Task: estimate the vdW-DF-cx result for Nb3HfO8 [Pmmm].
Answer: density of states within about 0.4 eV of the Fermi level 0.460 states/eV per atom